Relaxed structures from a DFT study of these cases:
- an O vacancy with 2 N in place of 2 O beside it near the interface of amorphous SiO2 on amorphous InGaZnO4
- an O vacancy near the interface of amorphous SiO2 on amorphous InGaZnO4

They can include metastable forms and reference structures, such as a clean host or a free molecule. Learned potentials proposed many of the starting structures, and made any amorphous part.

A periodic cell (Ga20In20N2O147Si35Zn20), relaxed in r2SCAN:
244
Lattice="11 0 0 0 11 0 0 0 26.3236" pbc="T T T"
O 6.863 4.48 0.025
Si 9.303 10.09 0.166
O 7.608 9.954 0.309
O 4.663 10.268 0.382
O 6.659 1.835 0.469
O 9.748 0.55 0.57
O 4.601 3.727 0.59
Zn 0.466 5.781 0.558
O 1.581 7.451 0.552
Zn 8.805 2.148 0.688
O 2.096 2.51 0.725
O 1.924 10.379 0.786
Ga 6.283 0.11 0.918
In 5.423 5.76 0.951
O 9.574 6.02 1.013
O 10.022 8.999 1.149
O 6.691 7.412 1.172
Ga 0.883 8.738 1.903
Zn 2.924 3.93 1.959
In 8.673 7.545 1.972
In 1.658 0.995 2.115
O 8.992 3.327 2.186
O 1.047 4.768 2.195
O 4.282 5.471 2.689
Zn 4.535 9.445 2.675
O 6.077 10.878 2.757
Ga 10.64 3.683 2.877
O 2.652 8.513 2.853
O 3.393 0.009 3.148
O 6.017 3.026 3.074
O 10.903 7.516 3.129
O 0.636 10.252 3.175
O 0.318 2.032 3.28
O 3.019 2.628 3.425
In 4.83 1.461 3.623
Zn 7.851 2.648 3.567
O 8.159 8.644 3.646
Zn 3.6 7.041 3.712
Ga 5.588 4.653 3.8
O 7.047 5.753 3.886
Zn 0.773 5.952 3.909
Ga 2.205 9.941 4.151
Zn 7.45 10.343 4.189
O 8.479 0.971 4.311
O 5.077 8.32 4.273
O 10.366 4.609 4.504
In 10.589 0.664 4.701
Zn 6.807 7.515 4.821
In 9.922 8.276 4.845
O 2.387 6.191 4.952
Ga 2.571 2.184 5.19
O 1.717 0.54 5.338
O 4.776 4.582 5.444
In 8.451 5.101 5.432
O 7.363 3.314 5.513
O 4.294 1.58 5.639
O 2.614 9.01 5.69
O 8.489 7.119 5.862
O 10.457 9.937 5.884
O 1.923 3.588 6.221
O 0.084 7.059 6.179
Zn 4.664 8.879 6.157
O 7.333 10.364 6.208
O 10.233 1.973 6.305
Ga 3.177 5.026 6.297
Zn 10.924 3.773 6.408
In 8.063 1.426 6.471
Ga 1.799 7.532 6.515
Ga 5.75 3.664 6.752
O 6.113 7.864 6.97
In 2.055 10.553 7.245
O 9.496 4.879 7.306
O 2.987 6.462 7.429
Ga 4.599 0.996 7.539
O 6.099 1.977 7.451
Ga 7.48 9.034 7.534
O 4.247 10.174 7.541
O 6.706 4.941 7.732
Ga 9.943 6.732 7.694
Zn 10.394 9.579 7.836
O 4.019 3.975 7.855
O 2.842 1.37 7.983
O 1.503 8.67 8.143
Zn 10.384 1.657 8.395
Ga 2.429 3.076 8.42
N 9.057 8.312 8.401
O 0.442 0.066 8.472
N 8.483 1.995 8.494
Zn 5.858 6.63 8.476
O 0.601 3.313 8.675
Ga 8.006 3.874 8.653
O 0.374 6.229 8.873
O 6.938 9.868 9.181
In 2.355 7.015 9.409
O 4.422 7.71 9.473
Ga 6.955 1.306 9.552
O 5.079 0.817 9.653
Ga 10.837 4.674 9.7
In 4.85 9.693 9.692
Zn 4.871 4.015 9.788
O 8.99 4.848 9.93
O 6.639 3.294 9.957
Zn 1.058 9.755 10.085
O 3.132 3.042 10.209
O 6.486 6.449 10.431
O 3.658 5.563 10.51
In 8.555 9.147 10.483
O 2.938 10.176 10.707
O 10.315 10.297 10.729
In 3.261 1.174 11.018
O 7.803 0.823 11.132
O 1.502 8.044 11.112
Ga 8.036 5.846 11.206
O 0.69 4.975 11.309
Ga 4.871 6.773 11.318
O 9.903 2.625 11.378
Zn 2.546 4.321 11.549
O 9.183 7.233 11.576
Ga 10.511 0.897 11.654
In 7.827 2.822 11.83
O 1.296 1.43 11.909
O 4.775 8.531 12.021
O 5.71 2.537 12.368
In 0.274 6.866 12.359
O 7.545 9.299 12.377
O 7.567 4.756 12.594
Zn 10.891 3.763 12.659
In 2.769 8.975 12.756
Zn 7.943 0.182 13.022
O 3.685 1.036 13.088
O 4.62 5.8 13.072
O 9.945 0.028 13.271
O 2.5 4.259 13.439
O 2.239 6.955 13.441
Zn 8.577 7.973 13.413
Ga 5.841 9.204 13.443
O 6.045 0.09 13.578
Si 5.202 1.504 13.553
O 10.337 5.443 13.61
O 10.474 8.395 13.625
O 1.383 10.236 13.823
O 8.259 2.056 13.873
In 5.932 4.212 13.915
Si 3.161 5.68 13.899
In 1.786 1.503 13.991
Si 10.805 9.903 14.089
O 10.917 2.56 14.155
O 6.826 7.92 14.424
O 4.143 9.239 14.493
O 5.243 2.46 14.83
Si 9.456 2.473 14.89
Si 9.804 5.393 15.137
O 9.098 3.973 15.428
O 8.735 6.614 15.361
O 6.359 5.41 15.458
O 3.472 5.684 15.49
Si 7.103 6.79 15.59
O 10.294 10.018 15.627
O 2.184 1.922 15.902
O 0.063 5.587 16.123
Si 4.115 9.683 16.073
O 9.646 1.51 16.176
O 5.389 10.645 16.287
O 2.777 10.455 16.54
O 7.888 10.678 16.644
Si 9.472 10.975 16.641
O 4.431 3.742 17.041
Si 3.64 5.131 17.007
O 6.755 7.402 17.05
Si 2.523 0.968 17.129
O 4.316 8.432 17.062
Si 6.504 0.189 17.306
O 6.358 1.797 17.447
O 2.144 4.972 17.64
Si 0.598 5.45 17.625
Si 4.99 2.536 17.934
Si 5.348 7.48 17.858
O 3.827 1.416 17.995
O 4.532 6.098 17.966
O 10.037 10.706 18.127
O 1.325 0.965 18.215
O 0.496 6.931 18.29
O 10.651 4.45 18.489
O 6.358 10.57 18.804
Si 10.979 0.667 19.02
O 10.095 1.996 19.298
O 5.763 8.059 19.326
O 5.331 3.105 19.425
O 2.527 8.009 19.627
Si 1.059 7.326 19.736
Si 10.376 3.502 19.767
Si 5.795 9.576 19.93
O 4.249 9.881 20.33
O 0.344 10.986 20.434
O 3.133 4.116 20.459
O 0.083 8.368 20.5
O 1.201 5.989 20.625
O 0.684 3.441 20.714
Si 4.705 3.861 20.682
O 9.134 4.043 20.69
O 5.354 5.334 20.92
Si 3.268 8.731 20.879
Si 1.746 4.564 21.123
Si 0.571 9.68 21.333
O 6.604 9.713 21.321
O 4.025 7.585 21.756
O 2.123 9.458 21.76
O 4.917 2.997 22.039
Si 5.026 6.371 22.113
Si 8.806 3.924 22.268
O 7.5 3.019 22.542
O 6.452 6.982 22.53
O 1.901 4.696 22.723
O 10.77 9.84 22.711
Si 6.681 10.351 22.821
O 6.007 0.818 22.877
O 8.882 8.037 22.903
Si 6.066 2.415 23.008
O 10.118 3.364 23.029
O 8.539 5.388 22.974
O 8.269 10.604 23.078
Si 7.867 6.844 23.254
O 4.375 5.513 23.358
Si 9.386 9.5 23.421
Si 2.922 5.017 23.915
O 6.048 9.418 23.971
O 5.756 2.842 24.549
Si 10.551 3.369 24.592
O 0.735 2.283 24.804
O 2.968 3.639 24.789
O 2.381 6.298 24.771
O 7.62 6.854 24.872
O 9.627 9.514 25.012
O 2.899 9.052 25.143
O 3.016 0.877 25.221
O 10.892 4.861 25.189
Si 2.235 2.327 25.438
O 9.129 3.095 25.37
In 8.705 5.192 25.705
Si 2.787 7.53 25.749
In 6.252 8.387 25.684
Si 3.12 10.43 26.005
Si 5.906 3.157 26.126
O 4.345 7.236 26.211

A periodic cell (Ga20In20N2O147Si35Zn20), relaxed in r2SCAN:
244
Lattice="11 0 0 0 11 0 0 0 26.3236" pbc="T T T"
O 6.857 4.545 0.041
Si 9.3 10.108 0.116
O 7.604 9.986 0.217
O 4.672 10.285 0.23
O 6.674 1.894 0.414
O 9.74 0.572 0.489
Zn 8.8 2.162 0.625
O 4.606 3.778 0.593
Zn 0.46 5.77 0.569
O 1.534 7.468 0.562
O 2.096 2.523 0.738
Ga 6.251 0.163 0.788
O 2.001 10.429 0.858
In 5.398 5.807 0.989
O 9.567 6.034 1.01
O 6.671 7.456 1.162
O 10.012 9.048 1.151
In 8.671 7.583 1.92
Ga 0.869 8.761 1.922
Zn 2.969 3.892 1.987
In 1.819 1.04 2.219
O 9.022 3.294 2.16
O 1.042 4.759 2.215
Zn 4.531 9.437 2.626
O 6.037 10.83 2.566
O 4.255 5.446 2.721
Ga 10.646 3.656 2.894
O 2.626 8.485 2.857
O 5.934 2.865 3.17
O 10.87 7.539 3.163
O 0.645 10.265 3.205
O 3.46 10.953 3.339
O 0.404 2.06 3.385
O 3.075 2.538 3.422
Zn 7.816 2.635 3.474
O 8.134 8.618 3.62
Ga 5.526 4.533 3.806
O 6.982 5.675 3.847
Zn 3.589 7.035 3.774
Zn 0.756 5.955 3.869
Zn 7.456 10.378 3.888
In 5.01 1.213 4.043
O 8.502 0.974 4.231
O 5.045 8.322 4.226
Ga 2.197 9.882 4.181
O 10.292 4.648 4.484
In 10.561 0.609 4.694
Zn 6.734 7.479 4.662
In 9.861 8.205 4.89
O 2.328 6.179 4.987
Ga 2.428 2.176 5.127
O 1.64 0.505 5.417
In 8.366 5.121 5.423
O 6.289 10.945 5.402
O 7.271 3.334 5.509
O 4.708 4.6 5.453
O 2.536 9.009 5.729
O 4.09 1.756 5.86
O 8.32 7.16 5.883
O 9.951 9.966 5.902
Zn 5.112 9.377 5.976
O 10.133 1.957 6.242
O 1.798 3.567 6.21
In 7.91 1.445 6.346
Zn 10.832 3.734 6.313
Ga 3.085 4.945 6.295
O 0.086 7.067 6.268
Ga 1.871 7.491 6.528
Ga 5.642 3.643 6.755
O 6.026 7.865 6.909
O 9.429 4.828 7.269
In 2.105 10.482 7.296
O 3.133 6.423 7.429
O 6.032 2.016 7.531
O 4.271 10.183 7.546
Ga 4.54 1.021 7.631
O 6.555 4.969 7.729
Ga 7.564 8.214 7.792
Zn 10.321 9.45 7.777
O 3.909 3.93 7.878
Ga 10.175 6.504 7.857
Zn 5.235 6.528 8.137
O 1.515 8.55 8.196
O 2.819 1.243 8.316
Zn 10.324 1.546 8.252
O 0.369 10.937 8.347
N 8.434 1.983 8.389
Ga 2.381 3.007 8.514
N 9.245 8.024 8.545
Ga 7.978 3.924 8.582
O 0.559 3.086 8.774
O 0.553 5.839 8.894
O 7.004 9.444 9.153
In 2.321 6.916 9.462
O 4.353 7.664 9.489
Ga 6.978 1.414 9.558
O 5.207 0.71 9.698
In 4.924 9.61 9.664
Zn 4.897 4.028 9.821
Ga 10.81 4.352 9.909
O 8.996 4.864 9.884
O 6.679 3.326 9.958
Zn 1.049 9.685 10.041
O 3.185 3.032 10.274
O 3.686 5.53 10.544
O 6.491 6.435 10.453
In 8.609 9.073 10.549
O 2.945 10.099 10.675
O 10.322 10.3 10.669
In 3.23 1.102 10.923
O 7.925 0.875 11.095
O 1.463 8.005 11.114
Ga 8.025 5.837 11.193
O 9.992 2.739 11.328
Ga 4.914 6.755 11.32
O 0.738 4.944 11.392
Ga 10.499 0.924 11.576
Zn 2.611 4.292 11.616
O 9.19 7.201 11.623
O 1.29 1.396 11.868
In 7.89 2.859 11.852
O 4.801 8.521 12.009
O 5.773 2.549 12.345
In 0.276 6.852 12.397
O 7.573 9.305 12.408
O 7.607 4.766 12.625
In 2.784 8.963 12.718
Zn 0.014 3.782 12.788
Zn 7.954 0.193 12.998
O 3.702 1.046 13.004
O 4.619 5.79 13.097
O 9.965 0.044 13.205
Ga 5.848 9.209 13.439
O 6.054 0.098 13.54
Si 5.209 1.512 13.499
O 2.482 4.278 13.5
O 2.25 6.971 13.452
Zn 8.572 7.948 13.454
O 10.466 8.408 13.622
O 10.344 5.45 13.65
O 1.39 10.223 13.8
In 1.812 1.438 13.949
O 8.291 2.057 13.862
In 5.942 4.213 13.915
Si 3.165 5.699 13.932
Si 10.802 9.922 14.054
O 10.937 2.516 14.184
O 6.811 7.915 14.439
O 4.145 9.252 14.475
O 5.221 2.457 14.787
Si 9.467 2.472 14.905
Si 9.799 5.401 15.169
O 9.107 3.971 15.438
O 8.728 6.62 15.381
O 6.364 5.399 15.472
O 3.471 5.734 15.522
Si 7.091 6.787 15.607
O 10.282 10.06 15.588
O 2.226 1.909 15.843
O 0.062 5.596 16.144
Si 4.118 9.685 16.058
O 9.62 1.525 16.201
O 5.388 10.655 16.265
O 2.778 10.451 16.534
O 7.882 10.676 16.649
Si 9.464 10.98 16.637
O 4.433 3.76 17.027
Si 3.64 5.15 17.025
O 4.326 8.436 17.048
Si 2.53 0.976 17.095
O 6.754 7.395 17.069
Si 6.494 0.202 17.293
O 6.353 1.812 17.424
Si 0.601 5.457 17.643
O 2.145 4.973 17.655
Si 4.986 2.55 17.919
Si 5.345 7.493 17.872
O 3.823 1.427 17.975
O 4.527 6.111 17.994
O 10.048 10.704 18.114
O 1.31 1.007 18.155
O 0.499 6.942 18.296
O 10.649 4.456 18.496
O 6.33 10.595 18.793
Si 10.991 0.681 18.993
O 10.097 1.998 19.297
O 5.755 8.088 19.333
O 5.321 3.118 19.411
O 2.523 8.03 19.63
Si 1.058 7.341 19.741
Si 10.37 3.506 19.771
Si 5.784 9.608 19.932
O 4.241 9.901 20.348
O 0.397 10.996 20.391
O 3.12 4.118 20.455
O 0.077 8.383 20.497
O 1.201 6.002 20.628
O 0.674 3.453 20.722
Si 4.693 3.869 20.673
O 9.122 4.053 20.68
O 5.334 5.342 20.917
Si 3.26 8.745 20.889
Si 1.739 4.574 21.128
Si 0.571 9.701 21.317
O 6.612 9.775 21.309
O 4.011 7.593 21.759
O 2.111 9.462 21.773
O 4.91 2.999 22.023
Si 5.014 6.38 22.113
Si 8.796 3.948 22.26
O 7.495 3.036 22.53
O 6.444 6.996 22.506
O 1.899 4.712 22.726
O 10.737 9.895 22.667
Si 6.662 10.373 22.828
O 5.999 0.846 22.924
O 8.875 8.056 22.867
Si 6.059 2.446 23.009
O 10.117 3.4 23.014
O 8.525 5.412 22.967
O 8.245 10.613 23.127
Si 7.855 6.872 23.236
O 4.366 5.531 23.366
Si 9.38 9.512 23.407
Si 2.912 5.035 23.926
O 6 9.403 23.924
O 5.744 2.928 24.531
Si 10.535 3.413 24.58
O 0.705 2.322 24.819
O 2.948 3.66 24.802
O 2.367 6.314 24.783
O 7.609 6.901 24.854
O 9.672 9.484 24.99
O 2.81 9.072 25.143
O 2.96 0.897 25.19
O 10.881 4.901 25.18
O 9.099 3.152 25.336
Si 2.206 2.351 25.449
In 8.691 5.242 25.684
In 6.205 8.423 25.669
Si 2.743 7.554 25.762
Si 3.097 10.458 25.975
Si 5.907 3.224 26.111
O 4.3 7.282 26.244

A periodic cell (Ga20In20N2O147Si35Zn20, charge +1, net moment 1 μB), relaxed in r2SCAN:
244
Lattice="11 0 0 0 11 0 0 0 26.3236" pbc="T T T"
O 6.876 4.538 0.043
Si 9.316 10.102 0.113
O 7.619 9.974 0.224
O 4.661 10.275 0.308
O 6.696 1.889 0.418
O 9.759 0.561 0.503
Zn 8.825 2.154 0.588
O 4.629 3.764 0.608
Zn 0.473 5.769 0.561
O 1.548 7.463 0.568
Ga 6.272 0.157 0.783
O 2.105 2.525 0.762
O 1.99 10.423 0.88
In 5.411 5.798 0.976
O 9.58 6.025 1.009
O 6.675 7.454 1.17
O 10.031 9.047 1.153
In 8.682 7.581 1.901
Ga 0.881 8.771 1.907
Zn 2.989 3.893 1.988
O 9.069 3.281 2.134
In 1.836 1.044 2.238
O 1.061 4.763 2.227
Zn 4.546 9.448 2.571
O 6.073 10.856 2.574
O 4.268 5.448 2.719
O 2.641 8.492 2.845
Ga 10.672 3.658 2.897
O 5.979 2.878 3.179
O 10.887 7.554 3.167
O 0.666 10.28 3.23
O 0.45 2.082 3.434
O 3.133 2.541 3.446
Zn 7.845 2.595 3.393
O 3.49 10.954 3.357
O 8.143 8.614 3.61
Ga 5.524 4.535 3.81
Zn 3.604 7.042 3.755
O 6.993 5.654 3.857
Zn 0.759 5.965 3.858
Zn 7.49 10.379 3.869
In 5.043 1.221 4.015
O 8.544 0.981 4.219
O 5.061 8.342 4.203
Ga 2.228 9.863 4.17
O 10.286 4.635 4.497
Zn 6.743 7.474 4.643
In 10.605 0.614 4.707
In 9.856 8.207 4.882
O 2.337 6.188 4.977
Ga 2.498 2.19 5.153
O 1.7 0.533 5.441
In 8.336 5.094 5.428
O 6.334 10.958 5.414
O 4.732 4.611 5.465
O 7.224 3.282 5.601
O 2.536 9 5.726
O 4.228 1.859 5.888
O 8.325 7.147 5.875
O 9.939 9.985 5.894
Zn 5.117 9.365 5.957
O 1.824 3.57 6.221
In 7.899 1.389 6.313
O 10.117 1.965 6.283
Zn 10.847 3.756 6.299
Ga 3.104 4.954 6.267
O 0.085 7.079 6.257
Ga 1.872 7.479 6.521
Ga 5.624 3.56 6.769
O 6.016 7.85 6.885
O 9.427 4.854 7.264
In 2.104 10.449 7.298
O 3.121 6.397 7.434
O 4.272 10.158 7.536
Ga 4.519 0.98 7.61
O 6.099 1.871 7.704
O 6.531 4.954 7.709
Ga 10.162 6.541 7.838
Ga 7.529 8.226 7.793
Zn 10.302 9.462 7.762
O 3.965 3.907 7.881
Zn 5.2 6.522 8.098
O 2.8 1.251 8.24
O 1.507 8.538 8.19
Zn 10.432 1.567 8.278
N 8.591 2.16 8.286
O 0.371 10.925 8.341
Ga 2.416 3.011 8.517
N 9.219 8.051 8.533
Ga 7.992 4.034 8.552
O 0.595 3.12 8.777
O 0.526 5.863 8.881
O 6.955 9.443 9.151
In 2.296 6.91 9.469
O 4.33 7.641 9.477
Ga 6.709 1.467 9.598
In 4.883 9.572 9.726
O 5.045 0.665 9.793
Zn 4.896 4.101 9.818
O 6.688 3.341 9.91
Ga 10.807 4.383 9.894
O 8.991 4.891 9.901
Zn 1.025 9.669 10.053
O 3.206 3.022 10.265
O 6.443 6.361 10.449
O 3.647 5.529 10.549
In 8.598 9.118 10.525
O 2.887 10.095 10.715
O 10.315 10.348 10.654
O 7.854 0.898 10.916
In 3.21 1.102 10.978
O 1.434 7.994 11.11
Ga 8.011 5.869 11.205
O 9.988 2.721 11.308
Ga 4.886 6.741 11.333
O 0.725 4.947 11.385
Ga 10.556 0.94 11.6
Zn 2.59 4.264 11.609
O 9.166 7.237 11.612
In 7.906 2.867 11.803
O 1.308 1.469 11.906
O 4.797 8.53 11.986
O 5.783 2.536 12.29
In 0.26 6.855 12.404
O 7.566 9.349 12.372
O 7.614 4.76 12.608
In 2.764 8.966 12.732
Zn 0.014 3.79 12.789
Zn 7.95 0.215 12.945
O 3.704 1.071 13.039
O 4.607 5.784 13.084
O 9.953 0.053 13.182
O 2.245 6.967 13.442
Zn 8.572 7.994 13.441
Ga 5.836 9.231 13.431
O 6.061 0.116 13.511
Si 5.226 1.534 13.479
O 2.464 4.271 13.492
O 10.33 5.458 13.644
O 10.466 8.43 13.609
O 8.288 2.053 13.802
O 1.381 10.259 13.788
In 5.972 4.24 13.908
Si 3.154 5.69 13.927
In 1.827 1.483 13.998
Si 10.798 9.944 14.048
O 10.92 2.518 14.174
O 6.822 7.945 14.409
O 4.141 9.265 14.46
O 5.266 2.489 14.757
Si 9.442 2.476 14.879
Si 9.779 5.406 15.165
O 9.063 3.977 15.392
O 8.721 6.638 15.376
O 6.348 5.444 15.456
O 3.465 5.722 15.51
Si 7.087 6.824 15.598
O 10.271 10.082 15.574
O 2.223 1.97 15.883
Si 4.109 9.706 16.049
O 0.04 5.575 16.143
O 9.576 1.535 16.177
O 5.388 10.664 16.25
O 2.773 10.494 16.498
O 7.873 10.666 16.648
Si 9.448 10.991 16.632
O 4.446 3.763 17.023
Si 3.638 5.145 17.018
O 6.73 7.444 17.046
O 4.295 8.457 17.041
Si 2.532 1.002 17.112
Si 6.488 0.202 17.294
O 6.355 1.813 17.418
O 2.142 4.962 17.639
Si 0.598 5.447 17.641
Si 4.997 2.558 17.927
Si 5.323 7.514 17.86
O 3.832 1.435 17.987
O 4.52 6.123 17.973
O 10.046 10.719 18.1
O 1.314 1.008 18.169
O 0.509 6.933 18.293
O 10.647 4.451 18.497
O 6.317 10.599 18.793
Si 10.986 0.683 18.996
O 10.092 1.999 19.3
O 5.737 8.095 19.325
O 5.338 3.13 19.413
O 2.528 8.024 19.636
Si 1.062 7.332 19.743
Si 10.373 3.505 19.776
Si 5.774 9.611 19.935
O 4.232 9.906 20.355
O 0.384 10.987 20.389
O 3.128 4.112 20.455
O 0.077 8.372 20.496
O 1.208 5.994 20.632
O 0.682 3.446 20.72
Si 4.703 3.876 20.675
O 9.129 4.056 20.688
O 5.335 5.354 20.919
Si 3.258 8.745 20.896
Si 1.747 4.565 21.129
Si 0.566 9.692 21.314
O 6.602 9.766 21.315
O 4.016 7.601 21.771
O 2.105 9.458 21.777
O 4.928 3.01 22.026
Si 5.016 6.385 22.118
Si 8.809 3.939 22.266
O 7.515 3.02 22.541
O 6.448 6.995 22.521
O 1.91 4.695 22.731
O 10.732 9.894 22.665
Si 6.652 10.368 22.832
O 5.997 0.844 22.924
O 8.884 8.045 22.869
Si 6.071 2.442 23.008
O 10.142 3.399 23.009
O 8.53 5.396 22.99
O 8.234 10.596 23.141
Si 7.864 6.863 23.238
O 4.373 5.531 23.373
Si 9.381 9.504 23.406
Si 2.92 5.032 23.928
O 5.978 9.418 23.944
O 5.754 2.921 24.535
Si 10.557 3.409 24.573
O 0.721 2.316 24.836
O 2.957 3.666 24.825
O 2.371 6.314 24.783
O 7.622 6.899 24.86
O 9.682 9.476 24.991
O 2.98 0.898 25.229
O 10.899 4.894 25.184
O 2.822 9.075 25.163
O 9.113 3.15 25.318
Si 2.22 2.353 25.467
In 8.709 5.237 25.671
In 6.224 8.404 25.659
Si 2.754 7.549 25.763
Si 3.098 10.454 26.002
Si 5.925 3.218 26.11
O 4.312 7.275 26.244

A periodic cell (Ga20In20N2O147Si35Zn20, charge +1, net moment 1 μB), relaxed in r2SCAN:
244
Lattice="11 0 0 0 11 0 0 0 26.3236" pbc="T T T"
O 6.878 4.524 0.053
Si 9.324 10.067 0.121
O 7.626 9.957 0.226
O 4.676 10.253 0.229
O 6.71 1.871 0.423
O 9.788 0.522 0.512
Zn 8.865 2.116 0.529
O 4.633 3.736 0.608
Zn 0.468 5.736 0.568
O 1.541 7.434 0.571
Ga 6.26 0.135 0.754
O 2.101 2.491 0.755
O 2.016 10.391 0.875
In 5.399 5.781 0.978
O 9.574 6.003 0.997
O 6.648 7.447 1.163
O 10.025 9.005 1.163
In 8.653 7.543 1.882
Ga 0.873 8.712 1.921
Zn 2.991 3.855 1.986
O 9.113 3.276 2.062
In 1.826 0.998 2.226
O 1.069 4.728 2.228
O 6.019 10.817 2.539
Zn 4.532 9.399 2.607
O 4.265 5.412 2.724
Ga 10.692 3.611 2.893
O 2.646 8.444 2.861
Zn 7.829 2.561 3.221
O 5.965 2.838 3.178
O 10.899 7.496 3.175
O 0.653 10.222 3.227
O 0.441 2.025 3.43
O 3.113 2.503 3.448
O 3.46 10.912 3.368
O 8.141 8.58 3.587
Ga 5.538 4.507 3.809
O 7.002 5.627 3.81
Zn 3.605 6.995 3.78
Zn 7.478 10.338 3.777
Zn 0.766 5.911 3.881
In 5.003 1.191 4.007
O 8.529 0.956 4.071
O 5.067 8.295 4.235
Ga 2.205 9.818 4.182
O 10.328 4.551 4.519
Zn 6.76 7.438 4.644
In 10.564 0.57 4.691
In 9.854 8.174 4.868
O 2.336 6.142 5.005
Ga 2.471 2.136 5.156
O 6.345 10.919 5.347
In 8.395 5.063 5.372
O 1.632 0.498 5.456
O 4.723 4.568 5.456
O 7.241 3.321 5.572
O 2.554 8.973 5.74
O 8.342 7.084 5.826
O 4.169 1.751 5.884
O 9.877 9.955 5.873
Zn 5.129 9.346 5.969
In 7.823 1.368 6.129
O 9.923 1.878 6.293
O 1.797 3.507 6.254
Ga 3.099 4.904 6.292
O 0.083 7.073 6.277
Zn 10.801 3.655 6.403
Ga 1.877 7.453 6.54
Ga 5.669 3.6 6.767
O 6.057 7.867 6.929
O 9.395 4.815 7.283
In 2.143 10.444 7.306
O 3.134 6.368 7.449
O 6.191 1.903 7.542
O 4.315 10.171 7.542
Ga 4.581 1.004 7.663
Zn 10.316 9.427 7.734
O 6.506 4.976 7.755
O 3.955 3.847 7.859
Ga 10.148 6.504 7.851
Ga 7.525 8.252 7.888
Zn 5.195 6.544 8.121
O 1.523 8.534 8.194
O 2.827 1.223 8.289
Zn 10.324 1.493 8.296
O 0.367 10.911 8.302
Ga 2.361 2.979 8.468
N 9.232 8.037 8.548
N 8.521 2.128 8.623
Ga 7.953 4.063 8.629
O 0.524 3.091 8.717
O 0.534 5.83 8.88
O 6.992 9.499 9.211
In 2.296 6.911 9.479
O 4.328 7.68 9.486
Ga 6.9 1.479 9.588
O 5.156 0.746 9.691
In 4.905 9.618 9.728
Zn 4.85 4.055 9.807
Ga 10.793 4.346 9.917
O 8.993 4.945 9.919
O 6.635 3.374 9.957
Zn 1.032 9.697 10.043
O 3.128 3.052 10.24
O 3.686 5.543 10.542
O 6.502 6.508 10.465
In 8.622 9.13 10.586
O 10.32 10.383 10.642
O 2.922 10.134 10.68
In 3.201 1.138 10.942
O 7.889 0.931 11.081
O 1.45 8.032 11.112
Ga 8.021 5.91 11.235
O 9.988 2.785 11.3
Ga 4.909 6.779 11.322
O 0.731 4.974 11.382
Ga 10.518 0.978 11.602
Zn 2.598 4.306 11.608
O 9.193 7.267 11.646
O 1.29 1.472 11.893
In 7.885 2.911 11.866
O 4.802 8.569 11.991
O 5.764 2.585 12.339
In 0.27 6.886 12.408
O 7.582 9.362 12.431
O 7.591 4.81 12.634
In 2.779 8.995 12.735
Zn 0.042 3.828 12.807
Zn 7.949 0.243 13.016
O 3.694 1.084 13.007
O 4.606 5.822 13.087
O 9.963 0.078 13.196
Ga 5.843 9.248 13.446
O 6.045 0.139 13.532
Si 5.202 1.551 13.497
O 2.464 4.308 13.49
O 2.244 7.001 13.45
Zn 8.581 8.004 13.494
O 10.479 8.453 13.628
O 10.337 5.486 13.652
O 1.393 10.276 13.789
O 8.291 2.095 13.856
In 5.928 4.253 13.93
Si 3.156 5.725 13.93
In 1.821 1.487 13.983
Si 10.809 9.968 14.057
O 10.926 2.545 14.177
O 6.8 7.945 14.431
O 4.143 9.28 14.469
O 5.21 2.494 14.784
Si 9.461 2.511 14.912
Si 9.794 5.442 15.175
O 9.101 4.011 15.435
O 8.721 6.664 15.373
O 6.362 5.435 15.478
O 3.475 5.741 15.513
Si 7.082 6.826 15.611
O 10.291 10.109 15.585
O 2.212 1.963 15.875
O 0.057 5.638 16.145
Si 4.115 9.714 16.06
O 9.61 1.561 16.203
O 5.397 10.666 16.262
O 2.778 10.497 16.512
Si 9.464 0.015 16.644
O 7.887 10.696 16.643
O 4.445 3.779 17.03
Si 3.641 5.162 17.024
O 4.304 8.461 17.046
Si 2.53 1.009 17.111
O 6.738 7.44 17.064
Si 6.499 0.215 17.297
O 6.358 1.826 17.419
O 2.143 4.978 17.64
Si 0.605 5.477 17.643
Si 4.998 2.569 17.925
Si 5.328 7.521 17.872
O 3.833 1.448 17.981
O 4.519 6.134 17.985
O 10.051 10.728 18.114
O 1.319 1.016 18.177
O 0.525 6.955 18.31
O 10.643 4.476 18.483
O 6.335 10.608 18.795
Si 10.991 0.697 19.006
O 10.093 2.016 19.292
O 5.744 8.105 19.334
O 5.343 3.134 19.414
O 2.546 8.046 19.648
Si 10.37 3.525 19.759
Si 1.084 7.35 19.758
Si 5.795 9.621 19.941
O 0.382 0.009 20.405
O 4.259 9.922 20.376
O 3.131 4.106 20.453
O 0.096 8.389 20.509
O 1.233 6.011 20.645
O 0.68 3.465 20.7
Si 4.706 3.877 20.677
O 9.126 4.075 20.674
O 5.329 5.358 20.921
Si 3.275 8.765 20.911
Si 1.753 4.569 21.125
Si 0.579 9.712 21.326
O 6.638 9.77 21.311
O 4.021 7.611 21.787
O 2.121 9.488 21.784
O 4.934 3.01 22.029
Si 5.013 6.386 22.125
Si 8.813 3.946 22.252
O 7.521 3.025 22.529
O 6.449 6.987 22.525
O 1.91 4.673 22.729
O 10.744 9.895 22.678
Si 6.672 10.367 22.831
O 6.013 0.841 22.916
O 8.885 8.043 22.869
Si 6.082 2.44 23.003
O 10.153 3.403 22.982
O 8.536 5.397 22.992
Si 7.865 6.863 23.242
O 8.25 10.597 23.16
O 4.367 5.527 23.375
Si 9.392 9.496 23.414
Si 2.917 5.013 23.927
O 5.991 9.408 23.93
O 5.771 2.908 24.535
Si 10.558 3.399 24.549
O 0.715 2.303 24.823
O 2.957 3.645 24.823
O 2.356 6.288 24.784
O 7.621 6.893 24.863
O 9.693 9.448 24.998
O 2.804 9.046 25.147
O 2.963 0.874 25.205
O 10.893 4.875 25.181
O 9.103 3.131 25.272
Si 2.214 2.33 25.457
In 8.705 5.217 25.656
In 6.2 8.396 25.651
Si 2.741 7.525 25.759
Si 3.099 10.429 25.975
Si 5.934 3.201 26.112
O 4.299 7.251 26.238
